Task: estimate the PET-OMAD-S (machine-learned potential) result for HfMoN2 in P-6m2, hexagonal (remark: without LO-TO splitting).
Answer: highest zone-center phonon 556 cm⁻¹

Q: What does vdW-DF2 give for Zr2Co2Cu (100) in P4/mbm, tetragonal (13.2 Å film)?
A: The density of states within about 0.2 eV of the Fermi level is 1.048 states/eV per atom.

Task: estimate the HISS result for BaPdAs (11-20) in P-6m2, hexagonal (4.3 Å film) (remark: doubtful: it includes the strain energy of another functional's geometry).
Answer: surface energy 0.83 J/m²

Q: What does r²SCAN give for WGeAs (010) in C2/m, monoclinic (9.8 Å film)?
A: The work function is 4.91 eV.

Q: What does HISS+SOC give for Sc4IrAu2In in C2/m, monoclinic?
A: The density of states within about 0.4 eV of the Fermi level is 0.422 states/eV per atom.

Q: What does r²SCAN give for v_{Cu}× (site 5 of 6) in Ag5Cu6Al in Cm, monoclinic (36-atom cell, from the pure elements)?
A: The formation energy is 0.76 eV.

Q: What does PBEsol give for a (010) film of dichromium boride (about 7 Å thick, with Mn for the outermost Cr) (remark: doubtful)?
A: The magnetic moment is 0.12 μB per atom.

Task: estimate the BEEF-vdW result for ScTaGa (100) in P4/nmm, tetragonal (9.7 Å film).
Answer: work function 3.81 eV